Computed values

Compound  Theory  Remark  log10 of the thermal desorption rate constant k_des in s⁻¹ at 200 °C  log10 of the thermal desorption rate constant k_des in s⁻¹ at 300 °C  log10 of the thermal desorption rate constant k_des in s⁻¹ at 400 °C
cyclic C(CH2CH3)CH2CH2CH2CH adsorbed on the Mo(110) surface  detailed balance with unit sticking on rev-vdW-DF2  this method missed its lab check on binding energies  -0.1  3.1  5.4
CH3CH(CH3)CH2CH(CH3)CH3 adsorbed on the Ru(0001) surface  detailed balance with unit sticking on r²SCAN+rVV10//rev-vdW-DF2  the same calculation in rev-vdW-DF2 missed its lab check on binding energies  5.9  7.7  8.9
HBr adsorbate on the Si termination of hexagonal MoSi2(10-11)  detailed balance with unit sticking on optB88-vdW//rev-vdW-DF2  the same calculation in rev-vdW-DF2 missed its lab check on binding energies  11.2  11.6  11.9